Simulation summary

Ta3SCl7 [Cm] by r2SCAN+rVV10 => electron mass within layers 3.9 m_e, electron density of states mass 3.5 m_e, effective density of conduction states at 300 K 1.7e+20 per cm³, distance to the next conduction band 0.96 eV, hole mass 8.1 m_e, hole mass within layers 6.5 m_e
Sr2(CN2)I2 [C2/m, monoclinic] by r2SCAN+rVV10 => electron mass within layers 0.45 m_e, electron density of states mass 0.50 m_e, effective density of conduction states at 300 K 8.8e+18 per cm³, distance to the next conduction band 0.24 eV, hole mass 1.2 m_e, hole mass within layers 1.0 m_e
schmitterite (UTeO5) [Pbcm] by r2SCAN+rVV10 => electron mass within layers 6.8 m_e, electron density of states mass 14 m_e, effective density of conduction states at 300 K 1.3e+21 per cm³, distance to the next conduction band 0.00 eV, hole mass 3.0 m_e, hole mass within layers 2.4 m_e
Mn(C4H4N2)2(SeCN)2 [C2/m, monoclinic] by r2SCAN+rVV10 => electron mass within layers 2.8 m_e, electron density of states mass 4.4 m_e, effective density of conduction states at 300 K 2.3e+20 per cm³, distance to the next conduction band of its spin 0.17 eV, hole mass 6.7 m_e, hole mass within layers 35 m_e
Zn2InF8 [P-1] by r2SCAN+rVV10 => electron mass within layers 3.9 m_e, electron density of states mass 4.9 m_e, effective density of conduction states at 300 K 2.7e+20 per cm³, distance to the next conduction band of its spin 4.97 eV, distance to the conduction bottom of the other spin 4.73 eV, hole mass 5.4 m_e
CuMn5O12 [C2/m, monoclinic] by r2SCAN+U+rVV10 => electron mass within layers 3.6 m_e, electron density of states mass 5.7 m_e, effective density of conduction states at 300 K 3.4e+20 per cm³, distance to the next conduction band of its spin 2.21 eV, distance to the conduction bottom of the other spin 0.51 eV, hole mass 7.4 m_e
ThI3Cl [C2/m] by r2SCAN+rVV10 => electron mass within layers 7.5 m_e, electron density of states mass 8.8 m_e, effective density of conduction states at 300 K 6.5e+20 per cm³, distance to the next conduction band 0.01 eV, hole mass 1.3 m_e, hole mass within layers 1.1 m_e
MgV2Br6 [C2/m, monoclinic] by r2SCAN+U+rVV10 => electron mass within layers 2.6 m_e, electron density of states mass 5.1 m_e, effective density of conduction states at 300 K 2.9e+20 per cm³, distance to the next conduction band of its spin 0.02 eV, hole mass 6.9 m_e, hole mass within layers 6.4 m_e
YbGeBr4 [P2/m, monoclinic] by r2SCAN+rVV10 => electron mass within layers 0.58 m_e, electron density of states mass 1.4 m_e, effective density of conduction states at 300 K 4.4e+19 per cm³, distance to the next conduction band 0.64 eV, hole mass 33 m_e, hole mass within layers 22 m_e
SrN2I2 [C2/m] by r2SCAN+rVV10 => electron mass within layers 0.60 m_e, electron density of states mass 1.9 m_e, effective density of conduction states at 300 K 6.6e+19 per cm³, distance to the next conduction band 0.59 eV, hole mass 2.7 m_e, hole mass within layers 1.9 m_e
V(CN2)F [Cmcm, orthorhombic] by r2SCAN+rVV10 => electron mass within layers 1.9 m_e, electron density of states mass 5.2 m_e, effective density of conduction states at 300 K 3e+20 per cm³, distance to the next conduction band of its spin 0.20 eV, hole mass 3.1 m_e, hole mass within layers 2.5 m_e
NaPdCl4 [P21/c, monoclinic] by r2SCAN+rVV10 => electron mass within layers 30 m_e, electron density of states mass 10 m_e, effective density of conduction states at 300 K 8.4e+20 per cm³, distance to the next conduction band of its spin 0.00 eV, hole mass 17 m_e, hole mass within layers 18 m_e
Bi2AlS4Br [C2/m, monoclinic] by r2SCAN+rVV10 => electron mass within layers 0.39 m_e, electron density of states mass 0.94 m_e, effective density of conduction states at 300 K 2.3e+19 per cm³, distance to the next conduction band 0.43 eV, hole mass 0.81 m_e, hole mass within layers 0.58 m_e
CaBi2F12 [P-1] by r2SCAN+rVV10 => electron mass within layers 1.2 m_e, electron density of states mass 1.2 m_e, effective density of conduction states at 300 K 3.1e+19 per cm³, distance to the next conduction band 0.53 eV, hole mass 34 m_e, hole mass within layers 28 m_e
La2CeBr6 [C2/m] by r2SCAN+rVV10 => electron mass within layers 0.84 m_e, electron density of states mass 1.9 m_e, effective density of conduction states at 300 K 6.8e+19 per cm³, distance to the next conduction band of its spin 0.22 eV, distance to the conduction bottom of the other spin 0.26 eV, hole mass 8.5 m_e
MnS2 (manganese disulfide) [C2/m, monoclinic] by r2SCAN+rVV10 => electron mass within layers 0.76 m_e, electron density of states mass 1.7 m_e, effective density of conduction states at 300 K 5.6e+19 per cm³, distance to the next conduction band of its spin 0.16 eV, hole mass 0.59 m_e, hole mass within layers 0.41 m_e